ωB97X-D3(BJ) predicts that the gas-phase conversion of HfHCl₃ to HfH₂Cl₂ via protonolysis by H₂ with release of HCl has a reacting Hf-Cl bond length in reactant 1 of 2.32 Å, a Mayer bond order of the first reactant's reacting hafnium–chlorine bond of 1.16, a net charge on the Hf atom in reactant 1 by Hirshfeld partitioning of 0.66 e, a H–H distance of the second reactant's reacting bond of 0.76 Å and a MBO of the reacting H–H bond in reactant 2 of 1.00.